## rhombohedral Al2ScGaO6 in No. 146
PBEsol results
CBM effective mass: 0.45 m0

## Na4SiGeS6 in Cm
PBEsol+D3(BJ) results
CBM effective mass: 1.40 m0